| compound | system | functional | remark | thermochemical threshold energy at 0 K [eV] |
|---|---|---|---|---|
| reaction W(CO)2(N2)(g) + e⁻ → W(CO)2⁺(g) + N2(g) + 2e⁻ | - | r2SCAN-D4//ωB97X-D3(BJ) | not checked against measurements; a ground state's spin is unsure | 9.14 |
| gas-phase dissociative electron attachment e⁻ + SeCl(NEtMe) → SeCl + NEtMe⁻ | - | r2SCAN-D4//ωB97X-D3(BJ) | not checked against measurements | 1.67 |
| gas-phase dissociative ionization e⁻ + SnMe3(dmae) → SnMe3⁺ + dmae + 2 e⁻ | dmae: 2-dimethylaminoethoxo | PBE0-D3(BJ)//ωB97X-D3(BJ) | not checked against measurements | 9.63 |
| the gas-phase dissociative electron attachment e⁻ + MoI2 → MoI⁻ + I | - | PBE0-D3(BJ)//ωB97X-D3(BJ) | not checked against measurements | 1.17 |
| the gas-phase dissociative electron attachment e⁻ + MeCN → CH2CN⁻ + H | parent molecule: acetonitrile | B2GP-PLYP-D3(BJ)//ωB97X-D3(BJ) | not checked against measurements | 2.52 |
| F-atom loss on electron ionization of gaseous HfF2(OH)2 (products: HfF(OH)2⁺ + F + 2 e⁻) | - | ωB97M-V//ωB97X-D3(BJ) | not checked against measurements | 13.82 |
| Br-atom loss on electron ionization of gaseous SiHFBr (products: SiHF⁺ + Br + 2 e⁻) | - | PBE0-D3(BJ)//ωB97X-D3(BJ) | not checked against measurements | 12.21 |
| gas-phase dissociative electron attachment e⁻ + GaH2(OSiMe3) → GaH(OSiMe3)⁻ + H | - | B2GP-PLYP-D3(BJ)//ωB97X-D3(BJ) | not checked against measurements | 1.65 |